Simulation summary

Q: What does transition-state theory on rev-vdW-DF2//r²SCAN+rVV10 give for tetrakis(dimethylamido)hafnium adsorbed on a full inhibitor layer of butyltrihydroxysilane (bound by Si(nBu)(OH)3 → SiC4H11O3* + ½ H2; 5.4 per nm²), less one molecule per cell, on bare Cu(111) (1.48 nm² cell, gas at 10 Pa) (remark: not checked against measurements; the reference layer relaxed to a lower form; with estimated vibrations)?
A: The log10 of the equilibrium site occupancy (fraction of sites) by the intact molecule at 250 °C, neglecting reactions is -11.3.

Q: What does transition-state theory on optB88-vdW//r²SCAN+rVV10 give for MoCl5 adsorbed on a full inhibitor layer of methanesulfonic acid (bound by MeSO3H → CH3SO3* + ½ H2; 5.6 per nm²), less one molecule per cell, on pristine (100) surface of TiN (in-plane cell area 1.78 nm², pressure of the gas 10 Pa) (remark: not checked against measurements; each molecule is taken to wait as the bound ion; the adsorbed precursor is ionized, so this holds only at about one per cell; with estimated vibrations)?
A: The log10 of the equilibrium site occupancy (fraction of sites) by the intact molecule at 400 °C, neglecting reactions is -3.1.

Q: What does transition-state theory on r²SCAN+rVV10 give for MoOCl4 adsorbed on amorphous SiO2 with 4.1 F per nm² (1.45 nm² cell, gas at 10 Pa) (remark: not checked against measurements; one patch of a glass that a learned potential made; the slab has a lower form)?
A: The log10 of the equilibrium site occupancy (fraction of sites) by the intact molecule at 250 °C, neglecting reactions is -7.2.

Q: What does transition-state theory on r²SCAN+rVV10 give for tetrakis(dimethylamido)hafnium adsorbed on a full inhibitor layer of acetic acid (bound by AcOH → C2H3O2* + ½ H2; 7.2 per nm²), less one molecule per cell, on bare platinum(111) (in-plane cell area 1.67 nm², pressure of the gas 10 Pa) (remark: not checked against measurements; the inhibitors move aside, over an unknown barrier; with estimated vibrations)?
A: The log10 of the equilibrium site occupancy (fraction of sites) by the intact molecule at 250 °C, neglecting reactions is -6.9.

Task: estimate the transition-state theory on optB88-vdW//r²SCAN+rVV10 result for bis(cyclopentadienyl)ruthenium adsorbed on amorphous HfO2 bearing 6.7 fluorine atoms per square nanometer (in-plane cell area 1.19 nm², pressure of the gas 10 Pa) (remark: not checked against measurements; one patch of a glass that a learned potential made; the slab has a lower form).
Answer: log10 of the equilibrium site occupancy (fraction of sites) by the intact molecule at 250 °C, neglecting reactions -2.8

Q: What does transition-state theory on r²SCAN+rVV10 give for tetrakis(dimethylamido)hafnium adsorbed on a full inhibitor layer of aniline (bound by aniline → aniline*; 0.9 per nm²) on amorphous Al2O3 bearing 7.2 fluorine atoms per square nanometer (in-plane cell area 1.11 nm², pressure of the gas 10 Pa) (remark: not checked against measurements; one patch of a glass that a learned potential made; the slab has a lower form; with estimated vibrations)?
A: The log10 of the equilibrium site occupancy (fraction of sites) by the intact molecule at 250 °C, neglecting reactions is -2.1.

Task: estimate the transition-state theory on rev-vdW-DF2//r²SCAN+rVV10 result for dimethylbis(methylcyclopentadienyl)hafnium adsorbed on amorphous MoO3 with an OH density of 4.1 nm⁻², as a model of native Mo oxide (in-plane cell area 1.46 nm², pressure of the gas 10 Pa) (remark: not checked against measurements; one patch of a glass that a learned potential made).
Answer: log10 of the equilibrium site occupancy (fraction of sites) by the intact molecule at 250 °C, neglecting reactions -6.8

Task: estimate the transition-state theory on optB88-vdW//r²SCAN+rVV10 result for MoF6 adsorbed on a full inhibitor layer of butanal (bound by butanal → C4H7O* + ½ H2; 4.0 per nm²), less one molecule per cell, on bare W(110) (1.48 nm² cell, gas at 10 Pa) (remark: not checked against measurements; with estimated vibrations).
Answer: log10 of the equilibrium site occupancy (fraction of sites) by the intact molecule at 400 °C, neglecting reactions 0.0